bare Si(100)-p(2×2) surface with asymmetric dimers, one impact of a neutral 50 eV Ne atom, incident along the normal, aimed at a point 0.1 Å from the highest Si atom, on a line that passes 0.10 Å from Si at the top and 1.82 Å from Si 1.4 Å below the top, slab at 0 K, at the moment of the greatest force on the projectile | r²SCAN molecular dynamics (remark: the pseudopotentials make the closest collision's repulsion too low; one trajectory, not a mean) | force experienced by the projectile: 109.9 eV/Å | nearest-neighbour projectile–Si separation dNN: 0.98 Å | E_kin of the projectile: 6.00 eV
γ-InSe (R3m) with 2 at.% of the In sublattice occupied by Sn (3.4×10^20 cm^-3), bulk layered crystal, periodic array of neutral dopants, site beside 3 Se and 1 In (in its layer's upper half, along z), at the undoped r2SCAN+rVV10 lattice, site symmetry m, no spin-orbit coupling | TASK on r²SCAN+rVV10 geometries (remark: not checked against measurements; another form is close in energy, and other methods may prefer it; one dopant per cell can't show mixed charge states) | number of free carriers per dopant atom in the host bands: 0.00